r²SCAN run on BeB2O4 (space group R-3) finished: calculated density = 3.16 g cm⁻³, decomposition energy (negative if stable) = -25 meV per atom, E_coh per atom = 6.64 eV atom⁻¹